Simulation summary

| Formula | Space group | System | Functional | Remark | Result |
|---|---|---|---|---|---|
| Na2ZnSnS4 | Pc, No. 7 | - | r2SCAN meta-GGA | - | bulk elastic modulus 34 GPa |
| NiPt3Si4 | P21/m, No. 11 | S interstitial | r2SCAN meta-GGA | with the framework broken | binding energy of a single interstitial S atom -2.67 eV |
| Bi7NiSb24S48 | Cm | - | r2SCAN+rVV10 | the magnetic order is undecided | maximum local moment m_max 1.40 Bohr magnetons; magnetization 0.00 T; magnitude of the spin polarization at the Fermi level 0.00 %; E(lowest non-FM order) − E(FM) -1 meV per magnetic atom |
| Ba2SrWO6 | R-3, No. 148 | - | HSE06 hybrid DFT | - | ΔE_f -2.78 eV per atom |
| Fe2Co2Ge | R-3m | - | r2SCAN meta-GGA | - | magnetization M 1.72 μB per atom |
| BaCu4Ge2 | R-3m, No. 166 | - | r2SCAN meta-GGA | - | ΔE_f -0.22 eV per atom |
| CaZrN2 | R-3m, No. 166 | - | DFT-LDA | - | crystallographic density D_x 5.22 g/cm³; formation energy with respect to competing phases -128 meV per atom |
| CrGa2 | P4/mmm, No. 123 | - | r2SCAN meta-GGA | - | shear elastic modulus 53 GPa; elastic modulus 128 GPa |
| Pd5B2 | C2/c | - | r2SCAN meta-GGA | - | magnetization M 0.00 μB per atom |
| MnFe14Si | Pm-3m | - | r2SCAN meta-GGA | - | ΔE_f -0.04 eV per atom |
| CuCrTeO6 | Pc, No. 7 | - | r2SCAN+U | - | crystallographic density D_x 6.03 g/cm³; formation energy with respect to competing phases 47 meV per atom |
| Tl2HgSiSe4 | I-42m, No. 121 | As atom occupying a Se lattice site | the study of a defect (r2SCAN+rVV10, against HSE06's band edges, with one trapped carrier's self-interaction removed) | - | ΔH_f of the defect at E_F = E_VBM + E_g/2 in its most favorable growth limit 0.79 eV |